Simulation summary

Pt_Ni in FM Ni(111) (site depth 2.0 Å) by RPBE on rescaled rev-vdW-DF2 geometries (remark: the same calculation in rev-vdW-DF2 missed its lab check on pure metals) -> substitution energy of Pt for Ni relative to solid Pt and ferromagnetic bulk Ni -0.11 eV, energy of segregation from the corresponding site 4.0 Å deep to this site (negative if favorable) 0.09 eV
Si-terminated C49-TiSi₂(021) with one Ti atom 1.3 Å below the surface replaced by Sb, cell axes a < c < b, Sb moves off the lattice site on relaxation by BEEF-vdW on rescaled rev-vdW-DF2 geometries (remark: the same calculation in rev-vdW-DF2 missed its lab check on pure metals; the real surface would probably be partly covered by its own adatoms) -> Sb-on-Ti defect formation energy E_f (chemical potentials: gas-phase SbH₃ − 3/2 H₂ for Sb, elemental solid for Ti) 0.97 eV
sulfur incorporated at one Si lattice site 5.6 Å beneath the ZrSi₂(021) surface (Si-terminated), c shortest, b longest axis (c < a < b) by r²SCAN+rVV10 on rescaled rev-vdW-DF2 geometries (remark: the same calculation in rev-vdW-DF2 missed its lab check on pure metals) -> reaction energy for substituting S for Si, consuming H₂S(g) and releasing H₂(g) and Si(s) 0.10 eV
substitutional Ga replacing one N atom at a depth of 4.3 Å beneath the TiN(100) surface by BEEF-vdW on rescaled rev-vdW-DF2 geometries (remark: the same calculation in rev-vdW-DF2 missed its lab check on pure metals) -> N→Ga substitution energy, Ga from gaseous GaH₃ minus 3/2 H₂, N to gaseous NH₃ minus 3/2 H₂ 5.09 eV
Rh substituting for one Ta atom at a depth of 1.3 Å in Al-terminated Al₃Ta(110) by r²SCAN+rVV10 on rescaled rev-vdW-DF2 geometries (remark: the same calculation in rev-vdW-DF2 missed its lab check on pure metals) -> ΔE_sub (Rh from Rh(s), Ta to Ta(s)) -0.14 eV, energy of segregation from the corresponding site 4.0 Å deep to this site (negative if favorable) 0.13 eV
Pd in place of one Ru atom in the top plane of the Ru(10-10) surface by r²SCAN+rVV10 on rescaled rev-vdW-DF2 geometries (remark: the same calculation in rev-vdW-DF2 missed its lab check on pure metals) -> ΔE_sub (Pd from Pd(s), Ru to Ru(s)) -0.41 eV, energy of segregation from the corresponding site 4.6 Å deep to this site (negative if favorable) -0.90 eV
W at an Mo site in a-Mo₂C, unweighted average over sites by PBEsol on r²SCAN geometries (remark: not checked against measurements; a learned potential made the glass) -> substitution energy relative to bulk W and bulk Mo 0.17 eV
substitutional Ni at the Si site 5.0 Å below the Si/Ti-terminated TiSi(210) surface, axes labelled so that b < c < a by rev-vdW-DF2 (remark: this method missed its lab check on pure metals) -> substitution energy E_sub (Ni from FM bulk Ni, Si to bulk Si) 0.86 eV
Sb in place of one Si atom 2.1 Å below the Sc-terminated ScSi(010) surface, axes c < a < b by rev-vdW-DF2 (remark: this method missed its lab check on pure metals) -> Sb-on-Si defect formation energy E_f (chemical potentials: gas-phase SbH₃ − 3/2 H₂ for Sb, elemental solid for Si) -0.76 eV
Nb at an Ru site in a-Ru₈₀P₂₀, unweighted average over sites by RPBE on r²SCAN geometries (remark: not checked against measurements; a learned potential made the glass) -> substitution energy relative to bulk Nb and bulk Ru -1.14 eV
ruthenium incorporated at one Al lattice site 5.7 Å beneath the NiAl(100) surface (Al-terminated) by RPBE on rescaled rev-vdW-DF2 geometries (remark: the same calculation in rev-vdW-DF2 missed its lab check on pure metals; the clean slab may be magnetic) -> ΔE_sub (Ru from Ru(s), Al to Al(s)) 1.99 eV
scandium incorporated at one Si lattice site 1.9 Å beneath the NbSi₂(101̄2) surface (Si-terminated) by RPBE on rescaled rev-vdW-DF2 geometries (remark: the same calculation in rev-vdW-DF2 missed its lab check on pure metals) -> ΔE_sub (Sc from Sc(s), Si to Si(s)) 1.61 eV, energy of segregation from the corresponding site 4.1 Å deep to this site (negative if favorable) 0.25 eV
substitutional S at the Si site 5.1 Å below the Si/Ti-terminated Ti₅Si₃(0001) surface by r²SCAN+rVV10 on rescaled rev-vdW-DF2 geometries (remark: the same calculation in rev-vdW-DF2 missed its lab check on pure metals; the slab may have a lower magnetic state; not fully relaxed) -> reaction energy for substituting S for Si, consuming H₂S(g) and releasing H₂(g) and Si(s) -0.75 eV
Pd_Ni substitutional defect 0.7 Å beneath the Ni-terminated (100) surface of δ-Ni₂Si, axis convention b < a < c by RPBE on rescaled rev-vdW-DF2 geometries (remark: the same calculation in rev-vdW-DF2 missed its lab check on pure metals; the clean slab may be magnetic) -> substitution energy of Pd for Ni relative to solid Pd and ferromagnetic bulk Ni -0.31 eV
Pd in place of one Rh atom 0.2 Å below the Al/Rh-terminated RhAl(110) surface by r²SCAN+rVV10 on rescaled rev-vdW-DF2 geometries (remark: the same calculation in rev-vdW-DF2 missed its lab check on pure metals) -> ΔE_sub (Pd from Pd(s), Rh to Rh(s)) -0.04 eV, energy of segregation from the corresponding site 4.3 Å deep to this site (negative if favorable) -0.72 eV
Nb at an Ta site in a-Ta₃₉Al₁₄N₄₇, unweighted average over sites by RPBE on r²SCAN geometries (remark: not checked against measurements; a learned potential made the glass) -> substitution energy relative to bulk Nb and bulk Ta -0.06 eV